Computed values

Crystal  Space group  System  Functional  Result
Ge2MoSi2W  #65  point defect Al_Ge, 1 in 12  r2SCAN  lattice constant a 4.616 Å; lattice constant b 8.017 Å; lattice constant c 4.607 Å; mean distance from the doped site to its 10 nearest neighbours 2.666 Å; change in volume per atom -0.108 %
PdPtSTe  #25  -  PBEsol  lattice constant a 3.695 Å; lattice constant b 3.705 Å; lattice constant c 6.447 Å
GeSb2SeTe3  #160  point defect Bi_Te (next to 3 Sb), 1 in 12  rev-vdW-DF2  lattice constant a 4.206 Å; lattice constant c 40.75 Å; mean distance from the doped site to its 3 nearest neighbours 3.018 Å; change in volume per atom -0.549 %
CdO2Zn  #156  point defect Cu_Zn, under -0.75% of biaxial strain in the (0001) plane (on the ordered crystal's own axes), 1 in 9  PBEsol  lattice constant a 3.354 Å; lattice constant c 5.664 Å; mean distance from the doped site to its 4 nearest neighbours 1.994 Å; change in volume per atom -0.243 %
Cl4FeMn  #12  -  rVV10  lattice constant a 11.74 Å; lattice constant b 3.618 Å; lattice constant c 6.337 Å; density 3.165 g/cm³; mean distance to the nearest neighbour 2.508 Å; β of the conventional cell 100.2 °
delta3-MoN  -  point defect Sn_Mo (site 2 of 2), 12.5% Sn  r2SCAN  lattice constant a 5.785 Å; lattice constant c 5.768 Å; mean distance from the doped site to its 6 nearest neighbours 2.297 Å; change in volume per atom 3.567 %
IrO4Ru  #65  point defect Nb_Ir, 1 in 4  r2SCAN  lattice constant a 6.440 Å; lattice constant b 6.402 Å; lattice constant c 3.132 Å; mean distance from the doped site to its 6 nearest neighbours 1.982 Å; change in volume per atom 1.577 %
As2O8Sr3  #166  point defect Sn_As, 1 in 4  r2SCAN  lattice constant a 5.626 Å; lattice constant c 20.40 Å; mean distance from the doped site to its 4 nearest neighbours 1.928 Å; change in volume per atom 3.033 %